Calculated properties

r2SCAN (our DFT code) predicts that O adsorbed on monolayer W on Os(0001) has an O adsorption energy at 1/4 ML coverage of -4.47 eV, a differential O chemisorption energy (1/4 → 1/2 ML) of -4.44 eV, an adsorption energy of oxygen on increasing the coverage from 1/2 to 1 ML of -3.97 eV and an out-of-plane O vibration frequency at 1/4 monolayer of 556 1/cm.

the mean of r2SCAN and BEEF-vdW predicts that oxygen on a monolayer of Pt on Ir on Pt(111) at +2.5% strain has an O adsorption energy at 1/4 ML coverage of -1.13 eV, a differential O chemisorption energy (1/4 → 1/2 ML) of -0.793 eV, an adsorption energy of oxygen on increasing the coverage from 1/2 to 1 ML of 0.0395 eV, an out-of-plane O vibration frequency at 1/4 monolayer of 394 1/cm and an energy change on swapping the surface and subsurface layers under oxygen of -0.14 eV/atom.

r2SCAN (VASP, four layers) gives O/Au(111) an O adsorption energy at 1/4 ML coverage of -0.145 eV, a Φ(1/4 ML) − Φ(clean) of 0.60 eV and an out-of-plane O vibration frequency at 1/4 monolayer of 386 1/cm.

PET-MAD (a learned potential) predicts that oxygen on the (0001) face of titanium subjected to +8% strain has an O adsorption energy at 1/4 ML coverage of -7.43 eV, a differential O chemisorption energy (1/4 → 1/2 ML) of -7.16 eV, an adsorption energy of oxygen on increasing the coverage from 1/2 to 1 ML of -6.18 eV and an out-of-plane O vibration frequency at 1/4 monolayer of 491 1/cm.